Q: What does HSE06 ΔSCF on r2SCAN+rVV10 geometries give for an O atom (in C5H9O2; bonded to C; accepting an H bond from O) of reacted tBuCOOH (split into C5H9O2 (on Si) and H (on O)) on dried amorphous SiO2, with strained, exposed Si and 1.4 free OH per nm² (coverage 0.69 per nm²) (remark: its lab check passed, but had no case like this; one small patch, and a learned potential made the glass; the surface is metastable, as it has a lower form; other products may be lower)?
A: The O 1s BE (vs. E_vac of the adsorbate-free surface, one-point calibration to experiment) is 538.03 eV and the O 1s chemical shift referenced to the substrate's own O 1s line is -0.13 eV.

Task: estimate the HSE06 ΔSCF on r2SCAN+rVV10 geometries result for a surface O atom (bonded to O and 3 Zr; 2.5 Å below the adsorbate-free surface's top heavy atom; O-O 1.48 Å, O-Zr 2.21 to 2.28 Å) beside reacted F2 (split into 2 × F (on Zr)) on bare monoclinic ZrO2(-111) (coverage 0.75 per nm²) (remark: its lab check passed, but had no case like this; other products may be lower; less sure, as electrons probably drifted into a level that the hole pulls down).
Answer: O 1s BE (vs. E_vac of the adsorbate-free surface, one-point calibration to experiment) 537.80 eV and O 1s chemical shift referenced to the substrate's own O 1s line 2.62 eV

Q: What does HSE06 ΔSCF on r2SCAN+rVV10 geometries give for a surface O atom (bonded to 3 Al, and to Zr of the adsorbate; 0.1 Å below the adsorbate-free surface's top heavy atom; one of 2 alike) beside intact adsorbed ZrCp(NMe2)3 on pristine (0001) facet of α-phase Al2O3 (coverage 0.73 per nm²) (remark: its lab check passed, but had no case like this; partly dissociated, with a bond stretched by over 18%; at best metastable, as a reacted form is lower)?
A: The O 1s BE (vs. E_vac of the adsorbate-free surface, one-point calibration to experiment) is 535.37 eV and the O 1s chemical shift referenced to the substrate's own O 1s line is 0.14 eV.

Q: What does HSE06 ΔSCF on r2SCAN+rVV10 geometries give for an O atom (in O3Ru; bonded to Ru, and to Si of the surface) of reacted RuO4 (split into O3Ru (on Ge and Si) and O (on Si)) on Si0.5Ge0.5(100)-(2×1), with one H on each dimer atom (coverage 0.82 per nm²) (remark: its lab check passed, but had no case like this; one random arrangement of the alloy; other products may be lower)?
A: The O 1s BE (vs. E_vac of the adsorbate-free surface, one-point calibration to experiment) is 535.15 eV.